β-WO3 [Pbcn], at 6 GPa
functional: SevenNet-0 (machine-learned potential)
remark: without LO-TO splitting
highest zone-center phonon: 1040 cm⁻¹

NbPO5 [P4/nmm]
functional: GGA-PBEsol
remark: without LO-TO splitting
highest zone-center phonon: 1153 cm⁻¹

PdSbAs [Pmn2_1]
functional: GGA-PBEsol
remark: without LO-TO splitting
highest zone-center phonon: 230 cm⁻¹

ordered Cd0.5Zn0.5S0.5Se0.5 [P6_3mc]
functional: r²SCAN
remark: without LO-TO splitting
highest zone-center phonon: 329 cm⁻¹